Simulation summary

| compound | symmetry | functional | result |
|---|---|---|---|
| LiMgRhH6 | F-43m, no. 216 | DFT-PBEsol | m_h* (harmonic average over directions) 0.564 m₀; polycrystalline shear modulus in the Voigt-Reuss-Hill approximation 42.04 GPa; VRH Young's modulus 102.0 GPa; elastic constant C11 108.9 GPa; elastic constant C12 34.62 GPa |
| Ba4BiAsO8 | Cmmm, no. 65 | rev-vdW-DF2 | m_h* (harmonic average over directions) 1.224 m₀ |